Calculated properties

formula, method, remark, result
"I-42d AgGaS2(103) on I-42d CuGaSe2(103), fit 2", r2SCAN+rVV10, -, separation work 1.60 J m⁻²; shortest cross-interface distance d_min 2.27 Å; dipole-induced energy shift at the interface 0.63 eV
Al (111) on La2SiO5 (−101), r2SCAN+rVV10, this method failed its lab check, ideal work of separation (W_sep) 0.95 J m⁻²; adhesion work (no more than twice the surface energy of the metal) 0.95 J m⁻²; θc 94 °